Sc3S2 in R-3m, +2.4% uniaxial strain along [0001] by SevenNet-l3i5 (machine-learned potential) -> volume 19.5 Å³ per atom
RbTcF6 in Fm-3m, No. 225, +3% (110) biaxial strain by LDA -> volume 24.0 Å³ per atom
HfTa2V3C3 in P3m1, No. 156 by HSE06 -> volume 12.5 Å³ per atom
Lu2Co2Al in Immm by HISS (remark: doubtful: it relaxed to a cell whose proportions differ from the given one's by over 8%) -> volume 17.1 Å³ per atom
NbPd6Sn in P4/mmm, No. 123 by MACE-MPA-0 (machine-learned potential) -> volume 16.2 Å³ per atom
LuRu2Ga2B in P4/mmm, No. 123 by r²SCAN -> volume 15.3 Å³ per atom
SbInF6 in R-3 by SCAN+rVV10 -> volume 15.0 Å³ per atom
B3AlP3As in Amm2, No. 38, external pressure of 4.5 GPa by GFN1-xTB (tight binding) -> volume 14.1 Å³ per atom